PBE0-D3(BJ) run on gaseous Mg(dmp)2, dmp: 3-dimethylaminopropyl finished: d(Mg-C), centre to ligand = 2.147 Å, closest Mg-N separation between the central atom and its ligands = 2.255 Å, longest Mg–N distance from central atom to ligand = 2.266 Å, intrinsic atomic orbital (IAO) charge of the central Mg atom = 1.44 e, q_Bader(Mg), central atom = 1.63 e
ωB97X-D3(BJ) run on gaseous MgMe(NH2), name: amido(methyl)magnesium finished: Mg–C distance = 2.079 Å, Mg–N distance = 1.896 Å, carbon–magnesium–nitrogen angle = 180 °